Simulation summary

Sn₂Ge₇Si₃ [P3m1] was studied in GFN1-xTB (tight binding), where its volume equals 24.8 Å³ per atom.
Within rVV10, TiVCSi [P3̄m1] is found to have a volume of 12.3 Å³ per atom.